crystal & system & functional & remark & theoretical mean energy of the third-lowest minority-spin impurity band in the gap (above the valence band edge) [eV] & theoretical bottom of the third-lowest minority-spin impurity band in the gap (above the valence band edge) [eV] & theoretical top of the third-lowest minority-spin impurity band in the gap (above the valence band edge) [eV] & filling of the third-lowest minority-spin impurity band in the gap [%] & share on Be of the third-lowest minority-spin impurity band in the gap [%] & share on Be's neighbors of the third-lowest minority-spin impurity band in the gap [%] \\
\hline
heavily beryllium-doped 3C-SiC (F-43m, doping concentration 1.5×10²¹ cm⁻³, 3.12% C-site substitution) & ordered doping, neutral -42m-symmetry centers, lattice parameters constrained to undoped r2SCAN values, excluding spin-orbit coupling & HSE06 on r2SCAN geometries & not checked against measurements; another form is close in energy, and other methods may prefer it; the valence band edge is ill-defined & 2.19 & 2.03 & 2.33 & 0.0 & 26 & 33 \\